Simulation summary

compound	space group	case	theory	result	experimental value
(0001)-oriented Ni2O3 surface	R-3c	4.4 Å film	DFT-PBE	largest spin moment on one atom 1.248 μB	-
(11-20)-oriented TiHfC surface	R3m	6.3 Å film	DFT (LDA)	density of states within about 0.2 eV of the Fermi level 1.012 states/eV per atom	-
L10 PdFe	-	-	DFT-PBE	lattice constant a 2.709 Å; lattice constant c 3.770 Å; density 9.740 g/cm³; mean distance to the nearest neighbour 2.687 Å; shortest distance between two atoms 2.687 Å	a = 2.73, c = 3.73 Å (L1_0, small primitive tetragonal cell)
GeSi5	Imm2	(100) surface, 7.8 Å film, hydrogen-capped	DFT-PBEsol	distance between the film's outermost nuclei other than H 5.811 Å; shortest distance between two atoms other than H 2.343 Å	-
AlTi4C2As	P-6m2	neutral Al-on-As antisite (Al_As), 32-atom cell	DFT (LDA)	density of states within about 0.4 eV of the Fermi level 0.449 states/eV per atom	-
WMoGe2Si2	C2/m	-	DFT-PBE	formation energy -0.20 eV/atom	-
Al4CuRh	I422	-	PET-MAD-S 1.6 (machine-learned potential)	bulk modulus 112 GPa	-
Ta2K4Sb2O11N	P4mm	middle pair	DFT-PBEsol	net spin moment of the cell 2 μB; largest spin moment on one atom 1.114 μB	-